Simulation summary

According to r2SCAN+rVV10, Be1 S5 Zn4 in I-4m2 has a volume of 18.3 Å³/atom.

At the r2SCAN+rVV10 level, a (10-12) slab of Mg2 Sc3 Tc1 in P-3m1 shows a work function of 3.30 eV.

At the r2SCAN+rVV10 level, B4 Th1 W1 in Cmmm shows an energy of formation of -0.57 eV/atom.

According to RPBE, a (10-10) slab of Ti₂InN MAX phase has an adsorption energy of CO by RPBE of -1.10 eV.

At the G0W0 with spin-orbit coupling level, Ge1 Sb2 Se4 in R-3m shows a computed band gap of 0.41 eV.

At the r²SCAN level, the (14-50) surface of La3Ga4 in R-3 shows a work function of 3.25 eV.

At the DD-RSH-CAM with spin-orbit coupling level, ScGaO3 in P63cm shows a computed excess of the least direct gap over the band gap by DD-RSH-CAM of 0.14 eV.

At the GGA-PBEsol level, Cu3Au-type Pd₃Pb shows a computed band gap of 0.00 eV.

According to r²SCAN, B8 F32 Ga7 Sb1 in I-42m has a volume of 15.9 Å³/atom.

At the r²SCAN level, a (01-18) slab of S3 Sb1 Sc4 in R-3m (remark: on (01−18), N next to Sc, H to Sb and Sc) shows a barrier to splitting gaseous NH3 in r2SCAN of 0.64 eV, a barrier to splitting adsorbed NH3 in r2SCAN of 1.62 eV and a transition-state energy for splitting NH3 in r2SCAN of 0.637 eV.

According to DD-r2SCANH with spin-orbit coupling, O7 Sn1 Ti1 Y2 in Imma has an excess of the least direct gap over the band gap by DD-r2SCANH of 0.20 eV.

At the r²SCAN level, Ga9 Ni13 in C2/m shows a density of 8.79 g/cm³, an energy above competing phases of -5 meV/atom, a cohesive energy of 4.27 eV/atom and a states at Fermi level of 0.45 per eV per atom.

According to r²SCAN, a (101) slab of Sc3 Se1 Te1 in P2₁/m has a work function of 3.30 eV.

At the r²SCAN level, Hf5 O2 in C2/c shows a net moment of 0.00 μB/atom.

At the r²SCAN level, an interstitial Cl atom in Cu1 Ni3 in I4/mmm (remark: with the framework broken) shows a binding energy of one added Cl atom of -4.12 eV.

According to r2SCAN+U, V5O9 in P1 has a bulk modulus of 203 GPa.